Task: estimate the DFT-PBEsol result for As1 O4 Sc1 in P2<sub>1</sub>/c.
Answer: ΔE<sub>f</sub> -2.28 eV/atom

Task: estimate the DFT-PBEsol result for Al1 Au1 Li1 Sc1 in F-43m.
Answer: ΔE<sub>f</sub> -0.68 eV/atom

Q: What does DFT-HSE06 give for Cd2 Hg1 S2 Te1 in Imm2?
A: The ΔE<sub>f</sub> is -0.55 eV/atom.

Task: estimate the vdW-DF3-opt1 result for Mg1 S3 Te3 Zn5 in P3m1.
Answer: ΔE<sub>f</sub> -0.63 eV/atom